DFT results

When tetragonal Zn2TeSe (space group I-42d) is calculated with r²SCAN+rVV10, the a-axis thermal pressure coefficient at 300 K is 1.3 MPa/K, the thermal pressure slope ∂P_th/∂T along b at 300 K is 1.3 MPa/K and the temperature derivative of thermal pressure in the c direction at 300 K is 1.4 MPa/K.
We ran r2SCAN on KAsO2 (space group Pbcm) (at 300 K) and found that its lattice thermal conductivity is 2.5 W/(m·K), its isotopically pure lattice thermal conductivity is 2.5 W/(m·K), its lattice thermal conductivity κ_L for 100 nm grains is 2.1 W/(m·K), its thermal diffusivity of the lattice is 1.3 mm²/s, its isochoric heat capacity per unit volume is 1.89 MJ/(m³ K) and its heat-capacity-weighted anharmonic linewidth-to-frequency ratio in percent is 4.7.
When orthorhombic FeTlBr3 (space group Pnma) (300 K) is calculated with r²SCAN+U+rVV10, the 50% quantile of the κ_L-weighted phonon frequency distribution is 23 cm^-1 and the 90% quantile of the κ_L-weighted phonon frequency distribution is 99 cm^-1.
When double perovskite YSr2SbO6 is calculated with r2SCAN, the Fröhlich coupling constant α for electrons is 2.15, the polaron binding energy E_pol (electron) is 135 meV, the e⁻ polaron eff. mass is 0.67 m₀ and the average longitudinal optical (LO) phonon energy is 61 meV.
When orthorhombic dibarium silicate (space group Pnma) (300 K) is calculated with r2SCAN, the median MFP of heat-carrying phonons is 8.8 nm, the thermal-conductivity-weighted median phonon group velocity is 2.2 km/s and the median relaxation time τ of the heat carriers is 3.4 ps.
We ran r²SCAN+U and HSE06 on rhombohedral gadolinium chromium borate and found that its ε(0) is 10.5.
When monoclinic cupric iodate (space group P21) is calculated with r²SCAN and HSE06, the largest thickness-shear coupling k² is 30.7 %, the maximum e_31,f of a clamped film is 0.42 C/m² and the max. energy harvesting FoM is 1.8 GPa.
We ran r2SCAN on trigonal Tl4Pm3Ca2 (space group P-3m1) (remark: 4f levels left out) and found that its computed band gap E_g is 0.00 eV.